DFT results

dipolar dissociation (DD) channel e⁻ + TeH(NCO) → [NCO]⁻ + [TeH]⁺ + e⁻ (gas phase) by B2GP-PLYP-D3(BJ)//ωB97X-D3(BJ) (remark: not checked against measurements) => thermochemical onset at 0 K 7.89 eV
gas-phase dissociative ionization e⁻ + ZrCpF2 → ZrF2 + Cp⁺ + 2 e⁻ by PBE0-D3(BJ)//ωB97X-D3(BJ) (remark: not checked against measurements; a ground state's spin is unsure) => thermochemical onset at 0 K 12.82 eV
the gas-phase dissociative ionization e⁻ + Te(SH)2 → Te(SH) + SH⁺ + 2 e⁻ by CCSD(T)//ωB97X-D3(BJ) (remark: not checked against measurements) => thermochemical onset at 0 K 12.49 eV
gas-phase dissociative ionization e⁻ + MoMe(CO)3 → Mo(CO)3 + CH3⁺ + 2 e⁻ by CCSD(T)//ωB97X-D3(BJ) (remark: not checked against measurements) => thermochemical onset at 0 K 11.40 eV
the gas-phase dissociative electron attachment e⁻ + HfCl4(OMe2) → HfCl3(OMe2)⁻ + Cl by B2GP-PLYP-D3(BJ)//ωB97X-D3(BJ) (remark: not checked against measurements) => thermochemical onset at 0 K 4.38 eV
gas-phase dipolar dissociation e⁻ + Te(SiH3) → SiH3⁺ + Te⁻ + e⁻ by r²SCAN-D4//ωB97X-D3(BJ) (remark: not checked against measurements) => thermochemical onset at 0 K 9.01 eV
ion-pair production in the gas phase (e + [TaF5]2 → TaF5⁺ + TaF5⁻ + e) by B2GP-PLYP-D3(BJ)//ωB97X-D3(BJ) (remark: not checked against measurements) => thermochemical onset at 0 K 13.60 eV
dissociative (e,2e) reaction of gas-phase WCl leading to Cl⁺ and atomic W by ωB97M-V//ωB97X-D3(BJ) (remark: not checked against measurements; a ground state's spin is unsure) => thermochemical onset at 0 K 17.27 eV
CFBrI⁻ + Br dissociation channel of electron attachment to an isolated CFBr2I molecule by B2GP-PLYP-D3(BJ)//ωB97X-D3(BJ) (remark: not checked against measurements) => thermochemical onset at 0 K 0.10 eV
the gas-phase dissociative ionization e⁻ + tBuI → CH3CICH3⁺ + CH3 + 2 e⁻, parent molecule: tert-butyl iodide by PBE0-D3(BJ)//ωB97X-D3(BJ) => thermochemical onset at 0 K 10.68 eV
gas-phase ion-pair formation e⁻ + BCl3(NHMe2) → BCl3⁻ + HNMe2⁺ + e⁻ by PBE0-D3(BJ)//ωB97X-D3(BJ) (remark: not checked against measurements) => thermochemical onset at 0 K 8.82 eV
gas-phase dissociative electron attachment e⁻ + YCl2(OEt) → YCl(OEt)⁻ + Cl by r²SCAN-D4//ωB97X-D3(BJ) (remark: not checked against measurements) => thermochemical onset at 0 K 4.40 eV
gas-phase ion-pair formation e⁻ + SeH(NHMe) → SeH⁻ + NHMe⁺ (rearranged) + e⁻ by CCSD(T)//ωB97X-D3(BJ) (remark: not checked against measurements) => thermochemical onset at 0 K 6.03 eV
reaction YCl3(OH2)(g) + e⁻ → YCl3⁻(g) + H2O(g) by ωB97M-V//ωB97X-D3(BJ) (remark: not checked against measurements) => thermochemical onset at 0 K -0.27 eV
the gas-phase dissociative ionization e⁻ + Zn(CH2Ph)Cl → ZnCl + CH2Ph⁺ + 2 e⁻ by r²SCAN-D4//ωB97X-D3(BJ) (remark: not checked against measurements) => thermochemical onset at 0 K 9.76 eV
gas-phase dissociative electron attachment e⁻ + Hmmp → CH3OCH2C(CH3)OH + CH3⁻, parent molecule: 1-methoxy-2-methyl-2-propanol by B2GP-PLYP-D3(BJ)//ωB97X-D3(BJ) (remark: not checked against measurements) => thermochemical onset at 0 K 3.57 eV
dissociative electron ionisation of an isolated AlF2Cl molecule into AlFCl⁺, atomic fluorine and 2 outgoing electrons by CCSD(T)//ωB97X-D3(BJ) (remark: not checked against measurements) => thermochemical onset at 0 K 14.87 eV
gas-phase dissociative ionization e⁻ + triazole → C2H2N3⁺ (SMILES C1=NC=N[N]1) + H + 2 e⁻, parent molecule: 1,2,4-triazole by CCSD(T)//ωB97X-D3(BJ) (remark: a ground state's spin is unsure) => thermochemical onset at 0 K 14.94 eV
the gas-phase dissociative ionization e⁻ + HfCp2Cl2 → HfCpCl2 + Cp⁺ + 2 e⁻ by B2GP-PLYP-D3(BJ)//ωB97X-D3(BJ) (remark: not checked against measurements) => thermochemical onset at 0 K 12.36 eV
gas-phase dissociative ionization e⁻ + Si(OMe)(OEt) → Si(OEt)⁺ + OCH3 + 2 e⁻ by PBE0-D3(BJ)//ωB97X-D3(BJ) (remark: not checked against measurements) => thermochemical onset at 0 K 10.74 eV
gas-phase dissociative electron attachment e⁻ + InH3(OMe2) → InH2(OMe2)⁻ (as loosely held pieces) + H by ωB97M-V//ωB97X-D3(BJ) (remark: not checked against measurements) => thermochemical onset at 0 K 2.05 eV
the gas-phase dissociative electron attachment e⁻ + Rh(CO)(PF3) → Rh(CO)⁻ + PF3 by ωB97M-V//ωB97X-D3(BJ) (remark: not checked against measurements; unsure, as CCSD(T) disagrees) => thermochemical onset at 0 K 0.48 eV
dissociative electron ionisation of an isolated LaOF molecule into LaO⁺, atomic fluorine and 2 outgoing electrons by ωB97M-V//ωB97X-D3(BJ) (remark: not checked against measurements) => thermochemical onset at 0 K 11.32 eV
dipolar dissociation (DD) channel e⁻ + GeF(OH)2 → [OH]⁻ + [GeF(OH)]⁺ + e⁻ (gas phase) by r²SCAN-D4//ωB97X-D3(BJ) (remark: not checked against measurements) => thermochemical onset at 0 K 10.88 eV